DFT results

| formula | space group | system | theory | remark | result |
|---|---|---|---|---|---|
| H_i in low-density a-InGaZnO4 (ρ = 5.24 g/cm³) | - | - | DD-PBE0 | a learned potential made the glass; not checked against measurements; leaves out levels buried in the valence band; some of its traps are shallow in r2SCAN, and may ionise in a larger cell | standard deviation over sites of the filled Kohn-Sham defect level (charge -1, as a hydroxyl beside two trapped electrons) 0.50 eV |
| bare TiN(100) versus amorphous Si3N4 with 4.3 NH2 and 4.3 NH per nm² | - | initial uptake of SiH2I2 after the inhibitor aniline (100 Pa; a layer with a one-molecule gap in each cell wherever it stays), precursor at 10 Pa | transition-state theory on optB88-vdW//r2SCAN+rVV10 (no better than guessing on published processes) | r2SCAN+rVV10 missed its lab check on sticking probabilities; first steps on ideal surfaces, not a film's selectivity; one patch of a glass that a learned potential made; the limits are for a further step that takes 1 s or no time; the slab has a lower form; this approach missed its lab check on selectivity; uptake on TiN(100) may be too high | log₁₀ of uptake rate on TiN(100) over Si3N4 (lower limit, 250 °C) -8.7; log₁₀ of uptake rate on TiN(100) over Si3N4 (lower limit, 400 °C) -9.2; log₁₀ of uptake rate on TiN(100) over Si3N4 (lower limit, 550 °C) -9.5; upper estimate of the log10 relative uptake rate, TiN (100) versus Si3N4, at 250 °C 0.6; upper estimate of the log10 relative uptake rate, TiN (100) versus Si3N4, at 400 °C 1.0; upper estimate of the log10 relative uptake rate, TiN (100) versus Si3N4, at 550 °C 1.3 |
| bare TiN(100) | - | reaction Mo(C6H6)2 → C12H11Mo* + H* (by C-H scission, on the surface's metal atoms), 1.16 nm² cell | rev-vdW-DF2//r2SCAN+rVV10 | not checked against measurements; a structure isn't fully relaxed | adsorbed-product state energy with respect to the isolated reactants (with annealing of the surface) -2.24 eV |
| wurtzite AlN | P63mc | vacancy of N, charge +2, spin 1/2, about C3v symmetry, nucleus: Al with 4 N at 1.87 to 1.92 Å, 2.97 Å from the atom with the most spin, mean of 6 alike | PBEsol on HSE06 geometries | - | local spin population from Voronoi analysis 0.003 electrons |
| hexagonal lutetium gold germanide (LuAuGe) | P63mc | crystal structure from r2SCAN | LAK | - | ballistic conductance per unit area across the (0001) plane 0.0418 ×10¹⁵ S/m²; ballistic conductance per unit area across the (10-10) plane 0.0636 ×10¹⁵ S/m²; ballistic conductance per unit area across the (11-20) plane 0.0657 ×10¹⁵ S/m²; ballistic conductance per unit area across the (10-11) plane 0.0604 ×10¹⁵ S/m² |
| the gas-phase dissociative ionization e⁻ + WOBr4 → WBr4⁺ + O + 2 e⁻ | - | - | CCSD(T)//ωB97X-D3(BJ) | not checked against measurements; some of this molecule's thresholds have a large triples correction | thermochemical threshold Eth(0 K) 13.79 eV |
| interstitial oxygen in the asymmetric (2 -3 5)/(-1 0 -1) boundary with 104° misorientation in MnP-structured NiSi | - | number 80 of 156 candidate sites, most stable first, ranked by a machine-learned force field, solute areal density 0.79 nm⁻² | RPBE | not checked against measurements; may depend on the cell's size | energy change on segregation from the most stable site in bulk NiSi (negative for binding) -0.40 eV |
| aqueous conversion of [TiO(H3SiO4)2(H2O)3] (distorted octahedral, singlet, ligand bound by 2 O, protonated at O ×6) to [Ti(H3SiO4)2(OH)2(H2O)] (trigonal bipyramidal, singlet, ligand bound by 2 O, protonated at O ×6) | - | balanced by liquid water; ligand, in any protonation state: silicate | r2SCAN-D4/SMD//B3LYP-D4 with no outer waters | not checked against measurements | standard Gibbs free energy change at 25 °C -17.3 kJ mol⁻¹ |
| TiP-type HfP | - | - | r2SCAN+rVV10//rev-vdW-DF2 | not checked against measurements | ΔGf(200 °C) in the harmonic approximation, relative to solid Hf and black P -1.430 eV atom⁻¹; ΔGf(300 °C) in the harmonic approximation, relative to solid Hf and black P -1.425 eV atom⁻¹; ΔGf(400 °C) in the harmonic approximation, relative to solid Hf and black P -1.419 eV atom⁻¹ |
| amorphous HfO2 | - | one H2 molecule, at one cell's bottleneck, in a ring of 4 Hf and 4 O atoms, centred 1.8 Å from the nearest atom of the undisturbed glass, closest contact H to O 1.74 Å | r2SCAN+rVV10 | a learned potential made the glass; for the intact gas, which may also react with the glass | jump distance 2.7 Å; maximum displacement of any glass atom between the initial and final states of the hop 0.5 Å; hopping barrier for that one jump from its shallower minimum, using coarser settings 0.14 eV; energy barrier for that single jump from its lower-energy side at coarser settings 0.77 eV |
| rock salt-type AlN:Mg,Sn (12.5% Mg, 12.5% Sn, relative to all cations) | - | cell and ions relaxed to zero stress, single Al36Mg6Sn6N48 SQS cell | DFT (PBEsol) | not checked against measurements | a 4.162 Å |
| gaseous Ir(NO)⁻ | - | doublet, anion of: nitrosyliridium | ωB97X-D3(BJ) | - | Ir–N interatomic distance 1.687 Å |
| Ru | - | point defect Be_Ru | RPBE | the same calculation in PBEsol missed its lab check | relaxation volume -3.1 Å3; biaxial strain coefficient of the formation energy, (001) plane, tensile strain positive 93 meV/%; slope of defect formation energy vs. axial tensile strain, uniaxial stress in the [100] direction 35 meV/% |
| two-atom system of uncharged I and Ba in free space | - | zero of energy at infinitely separated atoms, lowest electronic state obtained | scalar-relativistic r2SCAN | not checked against measurements | interaction energy ΔE_int at 0.8 Å 808.5 eV; interaction energy ΔE_int at 0.9 Å 523.4 eV; interaction energy ΔE_int at 1 Å 346.1 eV; interaction energy ΔE_int at 1.1 Å 236.9 eV; interaction energy ΔE_int at 1.2 Å 166.5 eV; interaction energy ΔE_int at 1.3 Å 119.0 eV |
| Si-O acid hydrolysis step in wet etching of Hf silicate with aqueous H3O⁺ (cluster model Si(OH)3-OHf(OH)3) | - | extra explicit waters: 3, etchant: 1 M, mechanism: associative | B3LYP-D4/C-PCM | this method missed its lab check; the metal has fewer neighbors than in many solids, so may react far more easily than its film; the metal may hold too few waters; forms with a further bridge, which can be much lower, were left out | ΔG(lower → upper point) at T = 25 °C using the barrier-determining pair from ωB97M-V 87.4 kJ mol⁻¹ |
| zinc-blende CdS | F-43m | point defect B_S | r2SCAN meta-GGA | - | closest boron–sulfur distance, charge state +3 1.83 Å; distance of the B atom from the lattice site, charge +3 3.06 Å; closest boron–sulfur distance, charge state +1 1.83 Å; distance of the B atom from the lattice site, charge +1 2.91 Å |